First-principles data

Cu at the Rh(111)/3C-SiC(111) coincidence interface with Si-terminated SiC, solute on an Rh site 1.0 Å from the interface, one per 0.75 nm², 4:3 cell match, 30° rotation, SiC strain 0.7% and 0.7% by r2SCAN (remark: not checked against measurements; an idealized interface, with no sites tried inside the SiC) => solute segregation energy, referenced to a substitutional site in bulk Rh (negative values favour segregation) -0.24 eV
Zn at the Σ11 (113)[1-10] symmetric tilt grain boundary of fcc Rh, one impurity atom per 0.84 nm² by PBEsol (remark: the same calculation in r2SCAN missed its lab check) => segregation energy at the preferred site with respect to the substitutional position in bulk Rh (negative = exothermic) -0.16 eV
F at the coincidence interface of Rh(111) with β-Si3N4(0001), substituting on the most compressed Rh site, one solute atom per 1.56 nm², matched at 25:3 surface cells, rotated by 30°, Si3N4 strained by 2% and 2% by r2SCAN (remark: not checked against measurements; an idealized interface, with no sites tried inside the Si3N4; the solute relaxes over 1 Å off that site) => solute segregation energy, referenced to a substitutional site in bulk Rh (negative values favour segregation) -1.96 eV